First-principles data

| compound | space group | case | theory | remark | result |
|---|---|---|---|---|---|
| CuZr2Ge4 | Cmcm | conduction electrons | r2SCAN + spin-orbit coupling | The undoped crystal's own electrons and holes change the coefficient by 10 μV/K or more up to 10²⁰ per cm³ at 300 K, up to 10²¹ at 600 K and up to 10²¹ at 900 K, and the second set's often at heavier doping and lower temperature too. Those values, of which some even have their sign reversed, hang on the overlap, and on giving electrons and holes the same relaxation time | Seebeck coefficient at 300 K (doping 1e+20 per cm³) 7 μV/K; Seebeck coefficient at 300 K (doping 1e+21 per cm³) 10 μV/K |
| Mn4MoZr | F-43m | - | DFT-r2SCAN | - | Curie Weiss temperature -2210 K |